Calculated properties

Formula & System & Theory & Remark & Result \\
\hline
amorphous InGaZnO4 quenched at 3 K/ps & Zn atom (bonded to 4 O; 3.58 Å from the defect) at an O vacancy holding two H (charge +2; as one H on metal and a hydroxyl; the missing O was bonded to 2 In and 1 Ga; nearest metals Ga at 1.9 Å, In at 2.0 Å, In at 2.3 Å, Ga at 3.3 Å and Zn at 3.6 Å) & r2SCAN & such values missed their lab check; a learned potential made the glass & quadrupole coupling C_Q of ⁶⁷Zn 30.7 MHz; field-gradient asymmetry η 0.88 \\
GaP & F-for-P substitution (F_P), charge state +2, off-center F, free-carrier scattering neglected, defect concentration 1×10²⁰ cm⁻³ & HSE06 (partly with r2SCAN force constants) + T-matrix and Boltzmann transport & the same calculation in r2SCAN missed its lab check on dopants that give free carriers; the defect's scattering is probably a little low & reduction of the lattice thermal conductivity at 300 K 73 %; added thermal resistivity at 300 K 24 m K/kW \\